First-principles data

At the r2SCAN+U shifted to the HSE06 gap level, Tl2InVF6 (P-1) shows a refractive index at 589 nm (at 52° from c) of 1.85, a refractive index at 589 nm (at 58° from a) of 1.91 and a refractive index at 589 nm (at 36° from b) of 1.92.
According to r²SCAN, Nb6O13 (C2/m, no. 12) has a reflectance (450 nm) of 12 %, a reflectance (550 nm) of 18 %, a reflectance (633 nm) of 28 % and a reflectance (650 nm) of 29 %.
At the r2SCAN+U level, Ca2NiTiO6 (R-3, no. 148) shows an energy above hull of 52 meV/atom and a density of 4.47 g/cm³.
According to r²SCAN, La3Pd2Al4 (C2/m) has an electrons per atom (filled shells, La 5d) of 2.2, a band centre from the Fermi level (filled shells, La 5d) of -1.85 eV, an electrons per atom (filled shells, La 4f) of 0.1, a band centre from the Fermi level (filled shells, La 4f) of -1.42 eV, an electrons per atom (filled shells, Pd 4d) of 9.3 and a band centre from the Fermi level (filled shells, Pd 4d) of -3.62 eV.
At the r²SCAN level, CoRh3Pt12 (P4/mmm, no. 123) shows an electrons per atom (filled shells, Co 3d) of 7.5, a band centre from the Fermi level (filled shells, Co 3d) of -2.77 eV, an electrons per atom (filled shells, Rh 4d) of 8.2, a band centre from the Fermi level (filled shells, Rh 4d) of -2.61 eV, an electrons per atom (filled shells, Pt 5d) of 8.9 and a band centre from the Fermi level (filled shells, Pt 5d) of -3.63 eV.
At the r2SCAN+SOC level, HfTe6Cl6 (Pbcm, no. 57) shows a r2SCAN gap with the coupling of 1.25 eV.
At the r2SCAN+rVV10 level, LaPoCl (P4/nmm) shows an electron density of states mass of 0.50 m_e, an effective density of conduction states at 300 K of 8.8e+18 per cm³, a distance to the next conduction band of 0.81 eV, a hole mass of 0.48 m_e, a hole density of states mass of 0.98 m_e and an effective density of valence states at 300 K of 2.4e+19 per cm³.
At the r2SCAN shifted to the HSE06 gap level, Ba2Ga2SiO7 (P2_1, no. 4) shows a refractive index at 589 nm (along b) of 1.74, a refractive index at 589 nm (nearly perpendicular to the ab plane) of 1.74 and a refractive index at 589 nm (at 9° from a) of 1.76.
According to r2SCAN shifted to the HSE06 gap, LaCeO2Te (I4mm, no. 107) has a refractive index at 589 nm (across c) of 2.38 and a refractive index at 589 nm (along c) of 2.27.
At the r²SCAN level, NaSi2P3 (C2, no. 5) shows an energy above hull of 0.0 meV/atom, a cohesive energy of 3.80 eV/atom and a density of 2.29 g/cm³.
According to r2SCAN+rVV10 shifted to the HSE06 gap, Ba4TeS3 (Cmmm) has a refractive index at 589 nm (along a) of 2.32, a refractive index at 589 nm (along b) of 2.31 and a refractive index at 589 nm (along c) of 2.33.
At the r²SCAN level, C7H10O5 (P1, no. 1) shows a r2SCAN gap without the coupling of 5.33 eV.
According to r²SCAN, Sc3IrAg (Cmcm) has a magnetisation of 0.15 T and a spin polarisation at Fermi level of 4 %.
At the r2SCAN+rVV10 level, PdThTe2 (P3m1, no. 156) shows a hole mass (in the ab plane) of 1.5 m_e and a hole mass (along c) of 0.50 m_e.
At the r²SCAN level, Cu2ZrTeSe2 (C2/m, no. 12) shows a shear modulus of 26.2 GPa, a Young's modulus of 67.9 GPa, a Poisson ratio of 0.29, a density of 6.27 g/cm³, a hydrostatic bulk modulus of 53.4 GPa and a universal anisotropy index of 0.51.
At the r²SCAN level, Hf5Ir6Zn (Immm, no. 71) shows a reflectance (450 nm) of 45 %, a reflectance (550 nm) of 48 %, a reflectance (633 nm) of 51 % and a reflectance (650 nm) of 53 %.
At the r²SCAN level, Ba2Au4Sn3Ge (P-4m2, no. 115) shows an interband ε2 (0.5 eV) of 66, an interband ε2 (0.75 eV) of 38, an interband ε2 (1 eV) of 21, an interband ε2 (1.25 eV) of 22, an interband ε2 (1.5 eV) of 18 and an interband ε2 (2 eV) of 14.
According to r²SCAN, Ba3ScHf2O9 (P-3m1, no. 164) has a bulk modulus of 152 GPa.
According to r²SCAN, Mg12CuIn3 (P4/mmm) has an absorption of a small sphere in water (400 to 700 nm) of 7.7 μm²/μm³ and an absorption of a small sphere in water (700 to 1350 nm) of 1.6 μm²/μm³.
According to HSE, Ba2RhN (I-42d, no. 122) has a calculated band gap of 0.00 eV.
At the r²SCAN level, LaYRh2In4 (Amm2, no. 38) shows a formation energy of -0.74 eV/atom.
At the r²SCAN level, ScPS (P4/nmm, no. 129) shows an interband ε2 (3 eV) of 11 and an interband ε2 (5 eV) of 9.9.
According to r²SCAN, Ca2Pd4AuGa3 (P-4m2, no. 115) has a plasma frequency of 4.63 eV, a rms Fermi velocity of 6.66 ×10⁵ m/s, a resistivity times mean free path of 15.9 ×10⁻¹⁶ Ω m², a lowest plasma frequency of 4.56 eV, a highest plasma frequency of 4.78 eV and a resistivity times mean free path along best axis of 15.5 ×10⁻¹⁶ Ω m².
At the r²SCAN level, Zr3Ni4Si2 (P-62m, no. 189) shows a mean Bader basin volume (Zr) of 13.4 Å³, a mean Bader basin volume (Ni) of 14.0 Å³ and a mean Bader basin volume (Si) of 18.2 Å³.
According to r²SCAN, Hf2ON2 (P1, no. 1) has an elastic constant (C11) of 386 GPa, an elastic constant (C12) of 148 GPa, an elastic constant (C13) of 148 GPa, an elastic constant (C22) of 372 GPa, an elastic constant (C23) of 152 GPa and an elastic constant (C33) of 373 GPa.
According to r2SCAN+rVV10, Na2CuHgBr6 (P1, no. 1) has a volume of 28.0 Å³/atom.
At the r²SCAN level, ErCoGe2 (Cmcm, no. 63) shows a field gradient Vzz (Co) of 0.36 ×10²¹ V/m², a field gradient's asymmetry (Co) of 0.68, a quadrupole coupling size (Co) of 3.70 MHz and a highest NQR line (Co) of 0.753 MHz.
According to r2SCAN+rVV10, Rb3TaTe4 (I-43m, no. 217) has an electrons per atom (filled shells, Te 5p) of 4.8 and a band centre from the valence band top (filled shells, Te 5p) of -1.33 eV.
At the r²SCAN level, K2FeNp3O12 (C2/m) shows a sizes of spin moments (with spin-orbit coupling, Fe) of 3.83 μB and a net spin moment (with spin-orbit coupling) of 6.85 μB per formula unit.
According to r2SCAN+rVV10, C7H7ClCuNO2 (P21/c) has a bulk over shear modulus of 2.47, a longitudinal sound speed of 3.78 km/s, a transverse sound speed of 1.94 km/s, a mean sound speed of 2.17 km/s, a Debye temperature of 302 K and a minimum lattice thermal conductivity of 0.93 W/(m K).
At the HSE level, C16H14N4O (P21) shows a calculated band gap of 4.95 eV.
At the r2SCAN+rVV10 level, Rb3Ce2PuSe6 (C2/m, no. 12) shows a mean Bader charge (Rb) of 0.79 e, a mean Bader charge (Ce) of 1.82 e, a mean Bader charge (Pu) of 1.76 e and a mean Bader charge (Se) of -1.29 e.